Calculations on inward diffusion of B at the Cu(110) surface (1.8 B atoms/nm², from its most stable site up to 2.15 Å deep to that 2.15 to 4.3 Å deep) with rev-vdW-DF2 + harmonic transition-state theory (remark: not checked against measurements; a host atom moved far off its site) yield a log₁₀(k/s⁻¹) at 200 °C of 3.0, a log₁₀(k/s⁻¹) at 300 °C of 4.7 and a log₁₀(k/s⁻¹) at 400 °C of 5.9.

Calculations on Al replacing Y in cubic yttrium oxide (space group Ia-3) (charge +2, spin 1, on the Y site with 6 O at a mean 2.28 Å, about C2 symmetry, nucleus: O with 4 Y at 2.22 to 2.38 Å, 2.74 Å from the atom with the most spin, mean of 2 alike) with PBEsol on HSE06 geometries (remark: the sign means little, as η is near 1) yield a ¹⁷O quadrupolar coupling constant CQ of -1.88 MHz.

With r2SCAN+rVV10, we obtain for Cl-substituted 2H-WS2 (P63/mmc, 1.56% of S replaced, N_Cl = 5.7×10²⁰ cm⁻³) (bulk layered crystal, periodic array of neutral dopants, at the undoped r2SCAN+rVV10 lattice, a competing form, site symmetry 3m) (remark: not checked against measurements) an energy relative to the preferred form with site symmetry m of 0.04 eV, a mean nearest-neighbour distance of chlorine of 2.509 Å and a displacement of the Cl atom from its ideal lattice site of 0.11 Å.

Calculations on oxidation of the Si-Si bond of a cluster-model native oxide of silicon, SiH(OSiH3)(SiH3)-SiH3, by H2O2 with added HF in water (1 mol dm⁻³ preassociated etchant, 3 further water molecules treated explicitly, oxidation in more than one elementary step) with PBE0-D3(BJ)/SMD//B3LYP-D4 (remark: this method missed its lab check; the change with temperature is unreliable) yield a base-10 logarithm of the per-bond Eyring rate in s⁻¹ at 80 °C and a pre-associated etchant concentration of 1 mol L⁻¹ of -2.6.

With ωB97M-V//ωB97X-D3(BJ), we obtain for the pre-abstraction complex for Nb(CH3O)5 + NH2 → Nb(CH3O)4(HCHO) + NH3 (gas phase) (doublet state) (remark: not checked against measurements) an enthalpy at 298 K with respect to the infinitely separated reactants of -43.4 kJ/mol.

Calculations on Sn hopping between interstitial positions in tetragonal TiTaN2 (space group I41/amd) (ordered phase of the alloy) with optB86b-vdW on r2SCAN geometries (remark: not checked against measurements) yield a diffusion barrier along [100] of 1.61 eV, an activation energy for migration in three dimensions of 1.77 eV, a solution energy at the highest saddle point, relative to bulk Sn of 14.55 eV, an energy cost of the true interstitial over the most stable form, where it replaces a host atom on its site of 0.37 eV and an Em for the direct interstitial mechanism, solute never residing on a host site of 1.84 eV.

Calculations on the reactant complex (RC) for the ligand-exchange reaction SiBr(CH3)3 + Al(CH3)3 → Si(CH3)4 + Al(CH3)2Br in the gas phase (spin singlet) with PBE0-D3(BJ)//ωB97X-D3(BJ) (remark: not checked against measurements) yield an enthalpy at 298 K with respect to the infinitely separated reactants of -37.7 kJ/mol.

With DD-PBE0 on HSE06 geometries, we obtain for Nb on Al's site in alpha-Al2O3 (space group R-3c) (charge 0, spin 1, about C3 symmetry, nucleus: Al with 6 O at 1.84 to 2.01 Å, 2.78 Å from the atom with the most spin) (remark: the isotropic part lacks core polarization) a ²⁷Al isotropic hyperfine coupling constant of -1.32 MHz and a ²⁷Al dipolar hyperfine coupling b (A∥ = a_iso + 2b) of 0.61 MHz.

With ωB97M-V/SMD//B3LYP-D4 with no outer waters and a literature proton hydration energy, we obtain for the aqueous acid–base equilibrium [Ti(C3H3O4)2(OH)2(H2O)] ⇌ [Ti(C3H2O4)2(OH)(H2O)]⁻ + H⁺ + H2O (ligand, in any protonation state: malonate) (remark: this method missed its lab check; the method's mean absolute error on like measurements is 4.1 log units) a pK_a at 25 °C of -5.7 and a ΔG° of reaction at 25 °C of -32.5 kJ/mol.

With HSE06-D3//r2SCAN+rVV10, we obtain for GaMe3 adsorbed on α-quartz SiO2(0001) with 9.7 F per nm² (molecularly adsorbed at 0.70 per nm²) (remark: not checked against measurements) a ΔE_ads (negative means binding) of -0.36 eV.

With RPBE ΔSCF on r2SCAN+rVV10 geometries, we obtain for a C atom (bonded to 3 H and C; 3.8 Å above the adsorbate-free surface's top heavy atom; one of 2 alike) of intact adsorbed SiH2(NEt2)2 on clean NiSi(010) (Pnma setting, b the shortest axis) (surface coverage 0.44 nm⁻²) (remark: not checked against measurements; the thin slab distorts; the surface is metastable, as it has a lower form) a core-level C 1s binding-energy shift (relative to C bonded to 3 H and C in gaseous SiH2(NEt2)2, after adding the adsorbate-free surface's work function) of -0.72 eV.

Calculations on an O atom (bonded to 3 Ga; 2.97 Å from the defect) at an O vacancy (charge +2; the missing O was bonded to 3 Ga; nearest metals Ga at 2.4 Å, Ga at 2.7 Å, Ga at 2.8 Å, Ga at 3.0 Å and Ga at 3.0 Å) in a-Ga2O3 with r2SCAN (remark: not checked against measurements; a learned potential made the glass; without the cell's charged background, about 0.2 eV higher per unit of positive charge; with the core hole its sign may differ) yield an initial-state chemical shift of the O 1s binding energy from its mean in the defect-free film of -0.33 eV and an O 1s binding energy shift without final-state effects, relative to the same atom in the absence of the defect of 0.01 eV.

Calculations on a surface O atom (bonded to 4 La; 1.1 Å below the adsorbate-free surface's top heavy atom) beside reacted SiHCl3 (split into Cl2HSi (on La and O) and Cl (on La)) on bare hexagonal La2O3(0001) (coverage 0.83 per nm²) with r2SCAN on r2SCAN+rVV10 geometries (remark: other products may be lower; a little less sure, as it converged slowly) yield a QTAIM charge of O in the presence of the core hole, including the hole's charge of -0.85 e.

With LDA, we obtain for wurtzite-structure ZnO containing 8.33 at.% sodium and 8.33 at.% yttrium relative to total cations (zero stress, one Zn40Na4Y4O48 SQS supercell, coherent switching path through the planar layered-hexagonal structure) (remark: not checked against measurements) a ferroelectric switching barrier of 71.6 meV per formula unit, a total energy change on polarization reversal with the dopant configuration frozen of 1.7 meV per formula unit and a c-axis spontaneous polarization, half the polarization change on switching of 75.8 μC/cm2.

With optB88-vdW//rev-vdW-DF2, we obtain for the elementary step MoO(OH)Cl2* → MoOCl2* + OH* over Mo/Si-terminated MoSi2(110) (tetragonal phase) (remark: the same calculation in rev-vdW-DF2 missed its lab check) an energy barrier for the surface reaction from the adsorbed initial state of 0.69 eV.

With HSE06, we obtain for the Mg–P complex (Mg_Si–P_C) in 4H-silicon carbide (4H polytype, charge +1, spin 1, on the quasi-cubic site of C and the quasi-cubic site of Si, about Cs symmetry, nucleus: Si with 4 C at 1.85 to 1.88 Å, 1.85 Å from the atom with the most spin, mean of 2 alike, the higher in isotropic coupling's size of 2 such) (remark: the isotropic part lacks core polarization) a ²⁹Si Fermi contact term of 15.9 MHz and an anisotropic part b of the silicon-29 hyperfine interaction (where A∥ = a + 2b) of -0.37 MHz.

With r2SCAN, we obtain for interstitial H in amorphous In-W-Zn oxide (In:W:Zn = 3:1:2) (charge -1, with H bonded to Zn at 1.72 Å, In at 1.76 Å, and 2.37 Å from the nearest O) (remark: a learned potential made the glass; this method's wavenumbers just missed their lab check) a highest harmonic wavenumber of H of 1897 1/cm and a Bader atomic charge of H of -0.42 e.

Calculations on the ligand transfer F* + AlCl(CH3)2 → Cl* + AlF(CH3)2, which hands Cl to a top Zr atom (originally bonded to 5 F and 3 O; already with 1 Cl in place of as many F) on fluorine-terminated m-ZrO2(-111) with a F surface density of 18.0 nm⁻² (surface area of 1.33 nm² per cell) with HSE06-D3(BJ)//r2SCAN+rVV10 (remark: not checked against measurements; the starting surface has a lower form; the surface is metastable, as it has a lower form) yield a most strongly bound state energy found, relative to the isolated reactants of -2.04 eV.

With r2SCAN, we obtain for B on Ga's site next to Cu on Ga's site in zinc-blende GaAs (space group F-43m) (charge 0) (remark: such values missed their lab check; the ground state's spin is unsure; one k-point can split like atoms by about 0.3 eV) an As 3d initial-state CLS (binding-energy scale, perfect-crystal reference) of one atom at a distance of 1.1 Å from the defect centre of 0.03 eV, a mean initial-state As 3d binding energy shift of 2 atoms at 2.9 Å from the defect centre, relative to the pristine crystal of 0.15 eV, an initial-state As 3d core-level binding-energy shift relative to the perfect crystal (single atom 3.1 Å from the defect center, lower value of the 2 inequivalent sites at that distance) of -0.40 eV, an initial-state ΔEB(As 3d) w.r.t. perfect crystal (one atom at r = 3.1 Å from defect center, higher-valued of 2 site types at this r) of -0.01 eV, an As 3d initial-state CLS (binding-energy scale, perfect-crystal reference) of one atom at a distance of 3.9 Å from the defect centre of 0.18 eV and an As 3d initial-state CLS (binding-energy scale, perfect-crystal reference) of one atom at a distance of 4.2 Å from the defect centre of -0.23 eV.

With LDA on r2SCAN+rVV10 geometries, we obtain for a slab model of the monoclinic HfO2 (111) surface (P21/c, free-standing, 6 cation layers) (no surface passivation, La incorporated on Hf sites of the second cation layer from the top, 2 per 49 Å² cell along with 1 oxygen vacancy) (remark: not checked against measurements) a dopant solution energy (source: hexagonal La2O3, sink: monoclinic HfO2) of 0.139 eV per La and a ΔE_vac(doped) − ΔE_vac(undoped) with ΔE_vac taken as dopant-side face minus far face of -0.80 eV.

With r2SCAN on HSE06 geometries, we obtain for Mn replacing Hf in HZO (HfZrO4) (space group Pc) (polar orthorhombic phase, Hf and Zr in alternate (001) planes, charge -1, spin 2, about C1 symmetry, nucleus: O with 1 Hf at 2.04 Å and 2 Zr at 2.04 to 2.14 Å, 2.71 Å from the atom with the most spin) a ¹⁷O quadrupolar coupling constant CQ of 0.91 MHz and a local spin population from Voronoi analysis of 0.016 electrons.

Calculations on Sb replacing Al in hexagonal vanadium aluminum carbide (V2AlC) (space group P63/mmc) with optB86b-vdW on r2SCAN geometries (remark: not checked against measurements) yield a dissolution energy of Sb with elemental bulk Sb and Al as reference states of 0.67 eV.

Calculations on an O atom (bonded to 2 In and 2 Zn; 3.91 Å from the defect) at interstitial H (charge +1; as a hydroxyl; nearest metals Zn at 2.4 Å, In at 2.6 Å, In at 2.8 Å, In at 2.9 Å and In at 3.0 Å) in amorphous InZnO_x (In/Zn = 2/1) with LAK on r2SCAN geometries (remark: such values missed their lab check; a learned potential made the glass; the structure isn't a minimum in HSE06) yield a C_Q (e²qQ/h) of ¹⁷O of 2.09 MHz.

Calculations on gaseous Fe(dmbd) (name: (2,3-dimethylbutadiene)iron) with binary-encounter-Bethe (BEB) theory on G0W0 levels//ωB97X-D3(BJ) (remark: not checked against measurements) yield a total ionization cross section at an incident electron energy of 8 eV of 0.377 Å², a total ionization cross section at an incident electron energy of 10 eV of 1.19 Å², a total ionization cross section at an incident electron energy of 12 eV of 2.17 Å², a total ionization cross section at an incident electron energy of 15 eV of 4.36 Å², a total ionization cross section at an incident electron energy of 20 eV of 8.73 Å² and a total ionization cross section at an incident electron energy of 30 eV of 14.9 Å².